When tetragonal Cu₉Pd₂Pt (#123) (-3% uniaxial strain along [100], other dimensions held) is calculated with DFT (r2SCAN), the near-Fermi-level density of states (DOS, window half-width ≈ 0.4 eV) is 0.381 states/eV per atom and the uniaxial tensile stress (negative in compression) is -6.826 GPa. When tetragonal Ba₂Ni₃P₈Pd (#115) is calculated with DFT (LDA), the near-Fermi-level density of states (DOS, window half-width ≈ 0.4 eV) is 0.365 states/eV per atom. When triclinic Co₂Ni₅Rh₄ (#2) is calculated with DFT (LDA), the near-Fermi-level density of states (DOS, window half-width ≈ 0.4 eV) is 1.556 states/eV per atom, the spin polarization near E_F is -17.82 % and the highest spin magnetic moment among all atomic sites is 1.591 μB. We ran DFT (PBEsol) on trigonal Al₆Cu₂MoNb₃ (#156) and found that its near-Fermi-level density of states (DOS, window half-width ≈ 0.4 eV) is 0.351 states/eV per atom. When tetragonal Co₈Ta₂TiW (#115) (at 2 GPa) is calculated with LAK, the near-Fermi-level density of states (DOS, window half-width ≈ 0.4 eV) is 0.959 states/eV per atom, the spin polarization near E_F is -11.43 % and the highest spin magnetic moment among all atomic sites is 1.769 μB. When CrWRh10 (Cm) (on the lattice of CrWCo10) is calculated with hybrid DFT (HSE06), the near-Fermi-level density of states (DOS, window half-width ≈ 0.4 eV) is 0.554 states/eV per atom. We ran DFT (PBEsol) on trigonal Cr₈Nb₃Zn (#156) and found that its near-Fermi-level density of states (DOS, window half-width ≈ 0.4 eV) is 0.945 states/eV per atom. When tetragonal Co₃NPt (#115) is calculated with DFT (r2SCAN) (remark: not the ground state), the near-Fermi-level density of states (DOS, window half-width ≈ 0.4 eV) is 0.989 states/eV per atom, the highest zone-center phonon frequency of the computed cell is 550.0 1/cm, the highest spin magnetic moment among all atomic sites is 1.708 μB and the M_orb for the most magnetic atomic species is 0.057 μB. We ran r²SCAN+rVV10 on trigonal Hf₃Se₉TeTi₂ (#156) (at 1.5 GPa) and found that its near-Fermi-level density of states (DOS, window half-width ≈ 0.4 eV) is 0.210 states/eV per atom. We ran DFT (PBEsol) on HfZrNb2Ga2 (I4mm) and found that its near-Fermi-level density of states (DOS, window half-width ≈ 0.4 eV) is 0.751 states/eV per atom and its energy difference ΔE with respect to the P4/mmm ordered configuration is -0.048 meV per atom. We ran TM on orthorhombic Al₂CoCrPt₂Ti₂ (#22) and found that its near-Fermi-level density of states (DOS, window half-width ≈ 0.4 eV) is 0.486 states/eV per atom, its spin polarization near E_F is 24.32 % and its highest spin magnetic moment among all atomic sites is 1.218 μB. When monoclinic Co₂CuVZr₂ (#11) is calculated with DFT (LDA), the near-Fermi-level density of states (DOS, window half-width ≈ 0.4 eV) is 1.139 states/eV per atom. We ran LAK on monoclinic CoNiPd₂Si₄ (#6) and found that its near-Fermi-level density of states (DOS, window half-width ≈ 0.4 eV) is 0.264 states/eV per atom. We ran DFT (r2SCAN) on Sc2V3Fe (P63/mmc) and found that its near-Fermi-level density of states (DOS, window half-width ≈ 0.4 eV) is 1.471 states/eV per atom. We ran SOGGA on orthorhombic Mo₄Nb₃Ta₃W₄ (#38) (Amm2 order with 50% unlike pairs) and found that its near-Fermi-level density of states (DOS, window half-width ≈ 0.4 eV) is 0.637 states/eV per atom. We ran rMS-RPBEl on Fe7Si2O12 (C2/c) and found that its near-Fermi-level density of states (DOS, window half-width ≈ 0.4 eV) is 0.302 states/eV per atom, its spin polarization near E_F is -99.66 % and its highest spin magnetic moment among all atomic sites is 3.989 μB.